Computed values

Formula, Space group, System, observed, Method, Remark, Result
orthorhombic TaNiTe2, Pmna, -, -, "PBEsol+DMFT at 600 K with a fixed double counting, paramagnetic", -, band gap of the paramagnetic state from DMFT 0.0 eV; correlation-induced mass enhancement calculated with DMFT 1.10; γ per formula unit (DMFT) 4.7 mJ/(mol K²); maximum root-mean-square z component of the instantaneous local moment in DMFT 0.98 μ_B; maximum single-axis long-lived local moment of the paramagnetic phase from DMFT 0.00 μ_B
(221) tetragonal NiCd3 surface, P42/mnm, spin-unpolarized, -, r2SCAN, -, electron work function 4.08 eV
Rb3NaRu2O8, P-3m1, -, -, r2SCAN, -, magnetic moment 0.00 Bohr magnetons per atom
orthorhombic K2PtAs2, Cmcm, -, -, r2SCAN, -, crystallographic density Dx 5.00 g/cc; energy above the convex hull of competing phases 7 meV per atom; cohesive energy of the solid 3.24 eV/atom
Cd2SbAs2Cl, C2/c, -, -, r2SCAN+rVV10, -, crystallographic density Dx 5.37 g/cc; energy above the convex hull of competing phases 22 meV per atom; cohesive energy of the solid 2.57 eV/atom
(131) orthorhombic LiLa4CuO8 surface, Cmmm, -, -, r2SCAN, -, γ_surf 1.00 J/m²
trigonal Ba2MgH6, P-3m1, -, -, r2SCAN, -, crystallographic density Dx 3.99 g/cc; energy above the convex hull of competing phases -23 meV per atom; cohesive energy of the solid 2.77 eV/atom
rock-salt PbSe, Fm-3m, -, "density 8.15 g/cm³ (300 K), cohesive energy 523 kJ/mol, or 2.71 eV per atom (heats of formation)", r2SCAN+rVV10, -, crystallographic density Dx 8.21 g/cc; energy above the convex hull of competing phases -358 meV per atom; cohesive energy of the solid 3.57 eV/atom
monoclinic ReRh2Pt2, C2/m, -, -, r2SCAN, -, magnetic moment 0.00 Bohr magnetons per atom
orthorhombic Na2SiP2, Ibam, -, -, r2SCAN+rVV10, -, enthalpy of formation -0.51 eV/atom
Zr4Cr4Si7, I4/mmm, -, -, r2SCAN, -, enthalpy of formation -0.60 eV/atom
(01-13) trigonal Fe7Co2 surface, P-3m1, -, -, r2SCAN, -, electron work function 4.90 eV
(20-21) hexagonal Mg14AlBi surface, P-6m2, -, -, r2SCAN, -, γ_surf 0.65 J/m²
tetragonal CaC2, I4/mmm, -, -, r2SCAN, -, magnetic moment 0.00 Bohr magnetons per atom
tetragonal Cr5BeB4, P4/m, -, -, r2SCAN, -, shear modulus 233.5 GPa; Young's modulus 555 GPa
rhombohedral Sr2NiGa, R3m, -, -, "r2SCAN+DMFT at 600 K with a fixed double counting, paramagnetic", -, band gap of the paramagnetic state from DMFT 0.0 eV; correlation-induced mass enhancement calculated with DMFT 1.08; γ per formula unit (DMFT) 10.1 mJ/(mol K²); maximum root-mean-square z component of the instantaneous local moment in DMFT 0.93 μ_B; maximum single-axis long-lived local moment of the paramagnetic phase from DMFT 0.06 μ_B
Hf5CuSn3, P63/mcm, (10-10) surface, -, PBEsol, -, γ_surf 1.57 J/m²
tetragonal Sr3Cu2Sc2O5S2, I4/mmm, -, -, r2SCAN, -, enthalpy of formation -2.65 eV/atom
(01-15) rhombohedral LaHf3N4 surface, R-3m, -, -, r2SCAN, -, electron work function 2.36 eV
cubic Mg3SbN, Pm-3m, -, -, r2SCAN, -, magnetic moment 0.00 Bohr magnetons per atom
(321) cubic LiCa4B3N6 surface, Im-3m, -, -, r2SCAN, may be polar, γ_surf 1.36 J/m²
cubic SrF2, Fm-3m, -, -, "diffusion Monte Carlo on cohesion (with LDA's fixed nodes, against r2SCAN)", -, DMC correction to the cohesive energy -0.01 eV/atom
Ca2OI2, Ibam, -, -, the RPA on formation and cohesion (on r2SCAN's orbitals), -, RPA cohesive energy 3.92 eV/atom; ACFDT-RPA formation energy -2.34 eV/atom
wolframite-type MnMoO4, P2/c, -, -, spin-polarised G0W0@HSE06, -, energy of the lowest unoccupied d state relative to the CBM (G0W0 on HSE06) 0.00 eV